DFT results

Task: estimate the r2SCAN ΔSCF result for a Zn atom (neighbours O at 1.88 and 1.98 Å; H at 1.69 Å; nearest metal In at 2.66 Å; 1.69 Å from the defect) at an O vacancy holding one H (charge -1; as H on metal; the missing O was bonded to 2 In and 1 Zn; nearest metals Zn at 1.8 Å, In at 2.3 Å, In at 2.3 Å, Ga at 3.2 Å and Ga at 3.7 Å) in amorphous InGaZnO4 of low density (4.75 g/cm³) (remark: not checked against measurements; a learned potential made the glass; metals trap two of the electrons, and in HSE06 such forms are almost never as stable as charge +1; without the cell's charged background, about 0.2 eV higher per unit of positive charge).
Answer: Zn 2p core-level binding energy shift relative to the Zn average in the defect-free film 0.33 eV